Task: estimate the r²SCAN+rVV10 result for BaCaRhGa in R3m.
Answer: DOS at E$_{F}$ 0.68 per eV per atom

Q: What does r²SCAN give for Ca$_{2}$Pt$_{4}$ZnGa$_{3}$ in P$\bar{4}$m2?
A: The Pt 5d orbital occupancy per atom is 9.1, the occupied Pt 5d band center relative to the Fermi level is -3.63 eV, the Zn 3d orbital occupancy per atom is 10, the occupied Zn 3d band center relative to the Fermi level is -7.46 eV, the Ga 4s orbital occupancy per atom is 1.4 and the occupied Ga 4s band center relative to the Fermi level is -6.88 eV.

Q: What does r²SCAN give for YSc$_{3}$Ga$_{2}$ in Pmc2$_{1}$?
A: The main component V$_{zz}$ of the EFG tensor at Y is 2.64 ×10²¹ V/m² and the EFG asymmetry (Y) is 0.97.

Q: What does r²SCAN give for Y$_{6}$Cu$_{5}$ in Immm?
A: The volume is 22.4 Å^3/atom.

Q: What does r²SCAN give for La$_{2}$ScRh$_{4}$Si$_{3}$ in P$\bar{4}$m2?
A: The La 5d orbital occupancy per atom is 2.1, the occupied La 5d band center relative to the Fermi level is -2.64 eV, the La 4f orbital occupancy per atom is 0.2, the occupied La 4f band center relative to the Fermi level is -2.07 eV, the Sc 3d orbital occupancy per atom is 1.8 and the occupied Sc 3d band center relative to the Fermi level is -2.39 eV.

Q: What does HSE06 give for PuO(AsO$_{4}$) in C2/c?
A: The calculated energy band gap is 2.87 eV.

Q: What does r²SCAN give for Au$_{2}$ZrGa in Fm$\bar{3}$m?
A: The imaginary part of the interband dielectric function at 0.5 eV is 12, the imaginary part of the interband dielectric function at 0.75 eV is 12, the imaginary part of the interband dielectric function at 1 eV is 22, the imaginary part of the interband dielectric function at 1.25 eV is 46, the imaginary part of the interband dielectric function at 1.5 eV is 48 and the imaginary part of the interband dielectric function at 2 eV is 20.

Q: What does r²SCAN+rVV10 give for Fr2KCu2Cl6 in C2/m?
A: The net magnetization is 0.033 T and the spin polarisation at the Fermi level is -100 %.

Q: What does r²SCAN give for TiV$_{3}$Mo$_{3}$ in P$\bar{1}$?
A: The main component V$_{zz}$ of the EFG tensor at Ti is -0.69 ×10²¹ V/m², the EFG asymmetry (Ti) is 0.47, the absolute value of eQV_zz/h at the titanium nucleus is 4.11 MHz and the highest Ti NQR frequency is 0.861 MHz.

Q: What does r²SCAN give for PmBN$_{2}$ in R$\bar{3}$c?
A: The effective mass of electrons is 0.68 m_0.

Q: What does r²SCAN+rVV10 give for RbTaI$_{6}$ in F$\bar{4}$3m?
A: The enthalpy of formation is -0.79 eV atom⁻¹.

Task: estimate the r²SCAN result for CaScAg$_{2}$ in P4/mmm.
Answer: PDOS(E$_{F}$) of calcium 3d orbitals per eV per atom of Ca 0.64, PDOS(E$_{F}$) of scandium 3d orbitals per eV per atom of Sc 1.13 and PDOS(E$_{F}$) of silver 4d orbitals per eV per atom of Ag 0.054

Q: What does r²SCAN+rVV10 shifted to the HSE06 gap give for SrCeBr$_{6}$ in C2/c?
A: The n(0) is 1.89, the electronic dielectric constant is 3.56, the refractive index at 589 nm is 2.01, the birefringence Δn at long wavelengths is 0.027, the birefringence at 589 nm is 0.035 and the absorption threshold for vertical transitions at α = 1 μm⁻¹ is 2.76 eV.

Task: estimate the r²SCAN result for Sm$_{3}$AlC in Pm$\bar{3}$m.
Answer: bare plasma frequency ω$_{pl}$ 1.28 eV, root-mean-square Fermi velocity 2.56 ×10⁵ m/s and product of electrical resistivity ρ and carrier mean free path λ 81.3 ×10⁻¹⁶ Ω m²

Q: What does r²SCAN give for V$_{5}$B$_{2}$Sb in I4/mcm?
A: The PDOS(E$_{F}$) of vanadium 3d orbitals per eV per atom of V is 0.61, the PDOS(E$_{F}$) of boron 2p orbitals per eV per atom of B is 0.043, the PDOS(E$_{F}$) of antimony 5s orbitals per eV per atom of Sb is 0.006 and the PDOS(E$_{F}$) of antimony 5p orbitals per eV per atom of Sb is 0.023.

Task: estimate the r²SCAN+rVV10 result for Tl$_{2}$CdCl$_{4}$ in Pbam.
Answer: calculated direct gap E$_{g}$,dir with spin-orbit coupling included 3.02 eV